* La$_{6}$N$_{3}$S$_{4}$Br (Pnma): r2SCAN mean Bader atomic volume of lanthanum 21.5 Å³, mean Bader atomic volume of nitrogen 18.5 Å³, mean Bader atomic volume of sulfur 29.4 Å³, mean Bader atomic volume of bromine 33.8 Å³
* Rb$_{3}$CmBr$_{6}$ (P2$_{1}$/c): r2SCAN+rVV10 mean Bader atomic volume of rubidium 29.4 Å³, ⟨V$_{Bader}$⟩(Cm) 20.1 Å³, mean Bader atomic volume of bromine 45.0 Å³
* Sr$_{3}$Cu$_{2}$Al$_{2}$ (Pbcm): r2SCAN mean Bader atomic volume of strontium 22.0 Å³, mean Bader atomic volume of copper 27.0 Å³, mean Bader atomic volume of aluminum 32.0 Å³
* Y$_{3}$TaN$_{4}$ (Cmmm): r2SCAN mean Bader atomic volume of yttrium 12.8 Å³, mean Bader atomic volume of tantalum 11.8 Å³, mean Bader atomic volume of nitrogen 13.9 Å³
* VO(AsO4) (Cc): r2SCAN mean Bader atomic volume of vanadium 6.6 Å³, mean Bader atomic volume of arsenic 7.5 Å³, mean Bader atomic volume of oxygen 14.7 Å³
* AcGa$_{3}$(BO$_{3}$)$_{4}$ (R32): r2SCAN mean Bader atomic volume of gallium 7.0 Å³, mean Bader atomic volume of actinium 19.7 Å³, mean Bader atomic volume of boron 1.5 Å³, mean Bader atomic volume of oxygen 13.0 Å³
* Cs$_{3}$AuSe (P2$_{1}$/m): r2SCAN+rVV10 mean Bader atomic volume of cesium 39.8 Å³, mean Bader atomic volume of gold 37.4 Å³, mean Bader atomic volume of selenium 47.9 Å³
* EuPd$_{3}$Al$_{2}$ (P6/mmm): r2SCAN mean Bader atomic volume of europium 20.0 Å³, mean Bader atomic volume of palladium 23.9 Å³, mean Bader atomic volume of aluminum 8.4 Å³
* Ag$_{6}$GaAl (R$\bar{3}$): r2SCAN mean Bader atomic volume of silver 18.7 Å³, mean Bader atomic volume of gallium 16.1 Å³, mean Bader atomic volume of aluminum 12.2 Å³
* IrVTe$_{4}$ (Pmn2$_{1}$): r2SCAN+rVV10 mean Bader atomic volume of iridium 19.5 Å³, mean Bader atomic volume of vanadium 11.1 Å³, mean Bader atomic volume of tellurium 30.6 Å³
* Ba2AgAu3 (Fmmm): r2SCAN mean Bader atomic volume of barium 26.9 Å³, mean Bader atomic volume of silver 26.3 Å³, mean Bader atomic volume of gold 30.6 Å³
* CaP3O9 (C2221): r2SCAN mean Bader atomic volume of calcium 11.9 Å³, mean Bader atomic volume of phosphorus 2.9 Å³, mean Bader atomic volume of oxygen 16.5 Å³
* LiRhAl$_{2}$ (Fm$\bar{3}$m): r2SCAN mean Bader atomic volume of lithium 3.0 Å³, mean Bader atomic volume of rhodium 33.3 Å³, mean Bader atomic volume of aluminum 8.7 Å³
* Co$_{2}$PtNb$_{4}$Se$_{12}$ (C2/m): r2SCAN+rVV10 mean Bader atomic volume of cobalt 11.2 Å³, mean Bader atomic volume of platinum 20.5 Å³, mean Bader atomic volume of niobium 13.0 Å³, mean Bader atomic volume of selenium 25.9 Å³
* Cr$_{3}$Co$_{2}$N (P4$_{1}$32): r2SCAN mean Bader atomic volume of chromium 9.9 Å³, mean Bader atomic volume of cobalt 13.1 Å³, mean Bader atomic volume of nitrogen 9.1 Å³
* Sr$_{2}$NiIrO$_{6}$ (P2$_{1}$/c): r2SCAN+U mean Bader atomic volume of strontium 15.5 Å³, mean Bader atomic volume of nickel 8.3 Å³, mean Bader atomic volume of iridium 10.3 Å³, mean Bader atomic volume of oxygen 12.0 Å³
* Rb$_{3}$SnSb$_{3}$ (Cm): r2SCAN+rVV10 mean Bader atomic volume of rubidium 32.3 Å³, mean Bader atomic volume of tin 38.3 Å³, mean Bader atomic volume of antimony 49.2 Å³
* Ni$_{2}$PtAl (I$\bar{4}$m2): r2SCAN mean Bader atomic volume of nickel 11.7 Å³, mean Bader atomic volume of platinum 21.0 Å³, mean Bader atomic volume of aluminum 5.1 Å³
* Ba$_{3}$Se$_{4}$I$_{2}$ (C2/c): r2SCAN+rVV10 mean Bader atomic volume of barium 27.9 Å³, mean Bader atomic volume of selenium 33.8 Å³, mean Bader atomic volume of iodine 52.0 Å³
* CrW$_{3}$O$_{12}$ (P1): r2SCAN mean Bader atomic volume of chromium 6.3 Å³, mean Bader atomic volume of tungsten 9.1 Å³, mean Bader atomic volume of oxygen 14.2 Å³
* NpCoGe$_{2}$ (Cmcm): r2SCAN mean Bader atomic volume of neptunium 21.0 Å³, mean Bader atomic volume of cobalt 13.5 Å³, mean Bader atomic volume of germanium 18.3 Å³
* Ac2PtN2 (I4/mmm): r2SCAN mean Bader atomic volume of platinum 24.8 Å³, mean Bader atomic volume of actinium 22.2 Å³, mean Bader atomic volume of nitrogen 14.5 Å³
* Ni$_{3}$Ga$_{4}$ (Ia$\bar{3}$d): r2SCAN mean Bader atomic volume of nickel 12.4 Å³, mean Bader atomic volume of gallium 13.5 Å³
* Y$_{3}$Mg (P4/mmm): r2SCAN mean Bader atomic volume of yttrium 30.3 Å³, mean Bader atomic volume of magnesium 31.6 Å³
* SnIrS4 (C2/m): r2SCAN+rVV10 mean Bader atomic volume of tin 15.0 Å³, mean Bader atomic volume of iridium 15.3 Å³, mean Bader atomic volume of sulfur 23.0 Å³
* Cr$_{3}$Rh$_{3}$Ir$_{2}$ (Immm): r2SCAN mean Bader atomic volume of chromium 10.0 Å³, mean Bader atomic volume of rhodium 15.9 Å³, mean Bader atomic volume of iridium 16.0 Å³
* Cu3Te2Se (Imm2): r2SCAN mean Bader atomic volume of copper 15.5 Å³, mean Bader atomic volume of tellurium 32.7 Å³, mean Bader atomic volume of selenium 26.9 Å³
* C14H15BrN2O2 (C2): r2SCAN+rVV10 mean Bader atomic volume of carbon 9.2 Å³, mean Bader atomic volume of hydrogen 6.2 Å³, mean Bader atomic volume of oxygen 16.9 Å³, mean Bader atomic volume of nitrogen 12.5 Å³, mean Bader atomic volume of bromine 35.5 Å³
* K$_{4}$Y$_{3}$ThS$_{8}$ (R$\bar{3}$m): r2SCAN+rVV10 mean Bader atomic volume of potassium 20.5 Å³, mean Bader atomic volume of yttrium 14.9 Å³, mean Bader atomic volume of thorium 21.4 Å³, mean Bader atomic volume of sulfur 33.0 Å³
* Pt7InSb2 (I4/mmm): r2SCAN mean Bader atomic volume of platinum 19.2 Å³, mean Bader atomic volume of indium 12.8 Å³, mean Bader atomic volume of antimony 16.6 Å³
* La$_{3}$Au$_{4}$Zn$_{4}$ (Immm): r2SCAN mean Bader atomic volume of lanthanum 22.6 Å³, mean Bader atomic volume of gold 27.4 Å³, mean Bader atomic volume of zinc 17.1 Å³
* Ba3Pb2(BO3)3Br (C2221): r2SCAN mean Bader atomic volume of barium 24.4 Å³, mean Bader atomic volume of lead 22.7 Å³, mean Bader atomic volume of boron 1.7 Å³, mean Bader atomic volume of oxygen 16.0 Å³, mean Bader atomic volume of bromine 37.2 Å³